Calculated properties

Q: What does r2SCAN give for Au<sub>5</sub>NiP [P4/mmm] (remark: doubtful)?
A: The transverse speed of sound in a polycrystal is 1.236 km/s and the elastic Debye temperature is 162.6 K.

Q: What does PBEsol give for BeHg2Zn2Se5 [R3m]?
A: The lowest optical phonon at the zone centre (negative if imaginary) is 17.27 cm⁻¹.

Task: estimate the PBEsol result for nickeline (nickel arsenide) (-1.5% biaxial strain in the (10-10) plane) (remark: without LO-TO splitting).
Answer: top optical phonon 320 cm-1

Task: estimate the PBE+U result for TlFeSi<sub>3</sub>O<sub>8</sub> [P-1].
Answer: largest spin moment on one atom 4.280 μB

Task: estimate the MACE-MPA-0 (machine-learned potential) result for Zn<sub>4</sub>O<sub>3</sub>Te [I-42m].
Answer: volume 15.4 Å³/atom

Task: estimate the HSE06 result for RbMg<sub>4</sub>Sb<sub>3</sub> [P4/mmm] (-0.5% uniaxial strain along [001]).
Answer: calculated smallest direct gap 1.577 eV, hole mass (harmonic mean over directions) 0.534 m_e, energy relative to the unstrained cell 0.075 meV/atom and uniaxial stress, positive in tension -0.155 GPa

Q: What does WC give for CdPb<sub>4</sub>S<sub>4</sub>Se [R3m] (on the lattice of MgPb4S4Se)?
A: The calculated band gap is 0.47 eV.

Task: estimate the vdW-DF2 result for Ru<sub>4</sub>IrCo [P3m1] (-2.4% uniaxial strain along [11-20], other dimensions held).
Answer: density of states within about 0.2 eV of the Fermi level 0.891 states/eV per atom, spin polarisation near the Fermi level -3.19 % and largest spin moment on one atom 1.212 μB

Task: estimate the HSE06 result for Ca4Mg4Si3Ge [I4mm].
Answer: calculated smallest direct gap 0.504 eV

Q: What does r2SCAN give for Cd<sub>2</sub>Zn<sub>2</sub>Hg<sub>2</sub>S<sub>3</sub>Se<sub>3</sub> [P1] (P1 order with 75% unlike pairs)?
A: The volume is 25.1 Å³/atom.

Task: estimate the r2SCAN result for Ta2O5 [I4/mmm].
Answer: density 7.403 g/cm³, mean distance to the nearest neighbour 1.861 Å, lattice constant a 20.41 Å, lattice constant c 3.808 Å and mean distance from the Ta site to its first shell of neighbours 1.982 Å
Measurements on Ta2O5 (α, tetragonal) find a density of 8.53 g/cm³ (X-ray).

Task: estimate the HSE06 result for Gd<sub>3</sub>SnS [Pm-3m].
Answer: calculated band gap 0.00 eV